Simulation summary

Formula; Space group; Method; Debye temperature (elastic) [K]
ordered Ba0.5Ca0.5Cu2Si2; Cmmm, #65; HSE06 hybrid DFT; 397.8